First-principles data

adsorbed TiF2 on Si/Ti-terminated Ti5Si3(0001) by rev-vdW-DF2 (remark: the program warned about an electronic state) → net Bader charge on the adsorbate -0.17 e, work function change on adsorption (one adsorbate per 1.44 nm²) -0.08 eV, highest harmonic wavenumber of the adsorbate 469 cm-1
Hf0.5Zr0.5O2, polar orthorhombic Pca21 structure, O sublattice 4.69% vacant with no charge compensation, zero stress, single Hf16Zr16O61 SQS, single domain, axis 1 ∥ long axis, axis 3 ∥ P (fluorite reference) by hybrid DFT (HSE06) (remark: not checked against measurements) → piezoelectric constant e33 -1.74 C/m², piezoelectric constant e31 -1.59 C/m², piezoelectric constant e32 -1.48 C/m², piezoelectric constant e15 -0.25 C/m², piezoelectric constant e24 0.59 C/m²
gas-phase dissociative ionization e⁻ + SiBr(NMe2)3 → Si(NMe2)3⁺ + Br + 2 e⁻ by ωB97M-V//ωB97X-D3(BJ) (remark: not checked against measurements) → thermochemical threshold energy at 0 K 9.19 eV
a-SiO2 surface, OH coverage 4.1 nm⁻², reaction O-H* + SiMe3Cl → O-SiMe3* + HCl (first ligand exchange), 1.45 nm² slab cell by ωB97M-V//r²SCAN+rVV10 with a CCSD(T) cluster correction (remark: r2SCAN+rVV10 missed its lab check on barriers; one patch of a glass that a learned potential made; the reference surface relaxed to a lower form) → activation barrier (from the adsorbed state) 1.38 eV, transition-state energy (relative to the separated reactants) 0.56 eV, reverse barrier (from the adsorbed products) 1.15 eV, overall barrier (largest rise from any state to a later one, desorption included) 1.38 eV
a-InGaZnO4 (cooling rate 270 K/ps), O atom (neighbours Ga at 1.88 Å (which has 4 O), Ga at 1.97 Å (5 O), In at 2.24 Å (5 O), In at 2.55 Å (6 O)), quenched, defect-free, sample ID 3 by LAK ΔSCF on r²SCAN geometries (remark: not checked against measurements; a learned potential made the glass) → core-level O 1s binding-energy shift (relative to its element's mean in the defect-free film) 0.20 eV
gaseous Mo(CO)(N2), name: carbonyl(dinitrogen)molybdenum by ωB97M-V without VV10//ωB97X-D3(BJ) (remark: a ground state's spin is unsure) → dipole moment 2.52 D
single gas-phase pair of neutral Tl atoms, state: lowest found, energy reference: free atoms by scalar-relativistic PBE0 (remark: not checked against measurements) → interaction energy (1 Å apart) 415.7 eV, interaction energy (1.1 Å apart) 268.6 eV
cubic boron nitride, B-site Ti, charge state +1, free-carrier scattering neglected, defect concentration 1 × 10²⁰ cm⁻³ by r²SCAN + T-matrix and Boltzmann transport (remark: this method missed its lab check on dopants that give free carriers; the defect's scattering is probably a little low) → lattice thermal conductivity at 300 K (free paths limited by boundaries to 20 nm) 54.9 W/(m K), lattice thermal conductivity at 300 K (free paths limited by boundaries to 100 nm) 127 W/(m K), lattice thermal conductivity at 300 K (free paths limited by boundaries to 1000 nm) 209 W/(m K)